First-principles data

## dissociation of adsorbed HCOOH into adsorbed HCO and adsorbed OH on Ru(10-15) bearing 1.2 1,3-cyclohexadiene molecules per nm², 1.69 nm² cell, chd: 1,3-cyclohexadiene
RPBE//rev-vdW-DF2 results
remark: not checked against measurements
reaction energy (each species adsorbed separately): -0.30 eV

## reaction AlBr* + H* → Al* + HBr* on Al-terminated D023-ZrAl3(110)
optB88-vdW//rev-vdW-DF2 results
remark: this method puts whole depositions too far uphill
reaction energy (each species adsorbed separately): 1.57 eV

## amorphous Ta3N5, reaction Ta-N + H2S → Ta-SH + H-N of one molecule with one Ta-N bond, at one 2.09 Å bond picked as typical, with the attacked Ta bonded to 5 N, and the leaving N to 4 Ta at angles of 97°, 99° and 148° to the bond
PBE0-D3(BJ) on r2SCAN+rVV10 geometries results
remark: the same calculation in r2SCAN+rVV10 missed its lab check on reaction energies; a learned potential made the glass; other bonds change too; the search is unsure in glasses with a metal; the attacked bond doesn't fully break
reaction energy (from the free gas and the empty glass, negative if favourable): 0.93 eV

## step in which adsorbed cyclo[CH(SiH2)CHCHCHCH] gives up H to the Si/Ti-terminated TiSi2(131) surface of the C54 phase (axes a < b < c), leaving cyclo[CH(SiH)CHCHCHCH]*
optB88-vdW//rev-vdW-DF2 results
remark: not checked against measurements; an adsorbate has partly split
reaction energy (each species adsorbed separately): -0.23 eV

## surface reaction IrF6(ads) + Si(ads) → IrF5(ads) + SiF(ads) on Ir(100)
optB88-vdW//rev-vdW-DF2 results
remark: this method puts whole depositions too far uphill
reaction energy (each species adsorbed separately): -3.03 eV

## silicon (100)-(2×1) with a single chlorine on each dimer atom, etch step (*Si)SiCl3 + *Si-Cl → *Si-*Si + SiCl4(g), where the two that stay were already bonded before the step (SiCl4 leaving, with a neighbour's Cl; once the site has reacted with 2 Cl2; Ge in place of one of the site's Si neighbours), 1.18 nm² cell
RPBE//r2SCAN+rVV10 results
remark: r2SCAN+rVV10 missed its lab check on desorption; a ligand bridges two atoms, which the equation doesn't show; includes the strain of a crowded layer; other bonds change too
reaction energy (to the separated products): -2.97 eV

## the reaction Hf(N(CH3)2)(NH2)(Cp)* → Hf(N(CH3)2)(Cp)* + NH2* on Hf/N-terminated HfN(100)
optB88-vdW//rev-vdW-DF2 results
remark: this method puts whole depositions too far uphill
reaction energy (each species adsorbed separately): 0.48 eV

## elementary step *Al(CH3CH(CH2)CH3)(acac) → *Al(CH3CH(CH2)CH3) + *acac on the Al/Ru termination of RuAl(110), acac: acetylacetonate
RPBE//rev-vdW-DF2 results
remark: this method puts whole depositions too far uphill
reaction energy (each species adsorbed separately): 0.18 eV

## β-phase Si3N4(0001) at coverages of 6.0 NH2 nm⁻² and 6.0 NH nm⁻², reaction N-Zr(NMe2)3* + NH3 + NH3 → N-Zr(NH2)(NMe2)2* + HNMe2 + NH3 (co-reactant's ligand exchange; following N-H* + Zr(NMe2)4 → N-Zr(NMe2)3* + HNMe2; the grafted Zr is bonded to one NH and one NH2 of the surface), 1.50 nm² cell
HSE06-D3(BJ)//r2SCAN+rVV10 with a ωB97M-V cluster correction results
remark: not checked against measurements
reaction energy (from the separated reactants to the separated products): 0.20 eV
reaction energy (from the separated reactants to the adsorbed products, before desorption): -0.68 eV
desorption energy of both gaseous products: 0.88 eV

## the reaction SiFI* → SiI* + F* on Mo/Si-terminated tetragonal MoSi2(110)
RPBE//rev-vdW-DF2 results
remark: not checked against measurements
reaction energy (each species adsorbed separately): 0.25 eV

## Si40C44H60 model of a-SiC:H at 42 at% H, reaction Si-H + CH3OH → Si-OCH3 + H2 of one molecule with one Si-H bond, at one 1.49 Å bond picked for a low transition state, with the attacked Si bonded to 1 H and 3 C, and the leaving H to 1 Si
rev-vdW-DF2 on r2SCAN+rVV10 geometries results
remark: the same calculation in r2SCAN+rVV10 missed its lab check on reaction energies; the glass is a bond-switching model
reaction energy (from the free gas and the empty glass, with the by-product removed to the gas, negative if favourable): -0.86 eV

## surface reaction Si(CH3)(OC(CH3)(CHC(CH3)(O)))(ads) → SiOC(CH3)(CHC(CH3)(O))(ads) + CH3(ads) on Pt(111)
rev-vdW-DF2 results
remark: not checked against measurements
reaction energy (each species adsorbed separately): 0.62 eV